| Compound | Case | Method | Remark | Result |
|---|---|---|---|---|
| (0001)-oriented α-Al2O3 with its surface hydroxylated to 15.3 bridging OH per nm² | O atom (in CH3AlClO3; bonded to 2 O; accepting an H bond from O) of the adsorbed product of the step O-AlMeCl* + O3 → O-AlCl(OOOMe)* (earlier: AlMe2Cl monomer binds at O-H and loses Me as CH4), surface concentration Γ = 0.73 nm⁻² | r2SCAN ΔSCF on r2SCAN+rVV10 geometries | not checked against measurements; the product may have lower forms; less sure, as electrons probably drifted into a level that the hole pulls down | core-level O 1s binding-energy shift relative to O bonded to 2 O in gaseous O3 -8.59 eV; screening (final-state) part of the O 1s binding-energy shift vs. O bonded to 2 O in O3(g) -2.52 eV |
| amorphous Ga-Zn-O with Ga:Zn = 2:1 | O atom (of those within 4 Å) whose 1s level changes most at an O vacancy holding one H (charge -1; with two electrons trapped on metals) | HSE06 ΔSCF on r2SCAN geometries | not checked against measurements; a learned potential made the glass; without the cell's charged background, about 0.2 eV higher per unit of positive charge; some sites may ionize in a larger cell; some sites include a lasting rearrangement of the glass | average O 1s chemical shift from the mean oxygen binding energy in the defect-free film (26 sites) -0.47 eV; O 1s core-level shift (CLS) from the mean O 1s BE of the defect-free film, minimum across 26 sites -1.31 eV; shift in O 1s core-electron binding energy (ΔCEBE) from the O average of the film without defects, maximum of 26 sites 0.64 eV; ΔE_B(O 1s) averaged over the 11 sites with a first coordination shell of 2 Ga and 1 Zn, measured from the mean O value in the film without defects -0.55 eV; ΔE_B(O 1s) averaged over the 3 sites with a first coordination shell of 2 Ga and 2 Zn, measured from the mean O value in the film without defects -0.35 eV; ΔE_B(O 1s) relative to the O average in the defect-free film (mean of the 7 sites coordinated to 3 Ga) -0.06 eV |